First-principles data

1. sodium peroxide (Na₂O₂) (Cmce, No. 64): PBEsol bulk elastic modulus 48 GPa
2. Y4Te5 (I4/m): r2SCAN bulk elastic modulus 49 GPa
3. Pb₂Sr₆O (Fm-3m, No. 225): r2SCAN bulk elastic modulus 32 GPa
4. NiMgGd₂O₆ (P2₁/c, No. 14): r2SCAN bulk elastic modulus 174 GPa
5. BiK₃Te₃ (P2₁3, No. 198): r2SCAN+rVV10 bulk elastic modulus 13 GPa
6. ScUC₂ (R-3m, No. 166): r2SCAN bulk elastic modulus 153 GPa
7. Hg₅PdMo₄Nb₂C₄ (R-3m, No. 166): r2SCAN bulk elastic modulus 139 GPa
8. Hf₁₅Y₁₂N₂₈ (R-3, No. 148): r2SCAN bulk elastic modulus 219 GPa
9. Ni₃Ge₂Sb (P6/mmm, No. 191): LDA bulk elastic modulus 158 GPa
10. Al₂IrCo (Fm-3m, No. 225): r2SCAN bulk elastic modulus 203 GPa
11. Ti₂CaSrO₆ (Pmc2₁, No. 26): r2SCAN bulk elastic modulus 157 GPa
12. RuTeS (P2₁3, No. 198): r2SCAN+rVV10 bulk elastic modulus 146 GPa
13. WPtO₄ (P-1, No. 2): r2SCAN+U bulk elastic modulus 122 GPa
14. CsTi3O6 (Immm): r2SCAN bulk elastic modulus 77 GPa
15. MoGdN₃ (C2/c, No. 15): r2SCAN bulk elastic modulus 67 GPa
16. FrRaSiPN4 (Cmc21): r2SCAN+D4 bulk elastic modulus 52 GPa
17. Ti3VO6 (Cc): r2SCAN bulk elastic modulus 200 GPa
18. gallium antimonate (GaSbO₄) (P2₁2₁2, No. 18): r2SCAN+rVV10 bulk elastic modulus 216 GPa
19. Pt₄ThK (F-43m, No. 216): r2SCAN bulk elastic modulus 158 GPa
20. HfSc₃C₂ (P-3m1, No. 164): LDA bulk elastic modulus 96 GPa
21. Ti₃Mn₂PbO₁₂ (P-42₁m, No. 113): r2SCAN+U bulk elastic modulus 217 GPa
22. Zr₂ScRbO₂N₂ (P6₃mc, No. 186): r2SCAN bulk elastic modulus 157 GPa
23. Bi₂Al₂ZnZr₁₁Ba₂ (I4/mmm, No. 139): r2SCAN bulk elastic modulus 33 GPa
24. Mg₁₆Sr₃₁Sb₃₂ (Cm, No. 8): r2SCAN bulk elastic modulus 32 GPa